Simulation summary

epsilon-ditungsten carbide, P atom occupying a C lattice site (site 2 of 2), 1 out of 9 / DFT-PBE / energy of substitution: 2.18 eV
GeTiO3, Sb substituting for Ge in a sheet, 25% Sb / DFT-PBEsol (remark: doubtful) / EA: 3.41 eV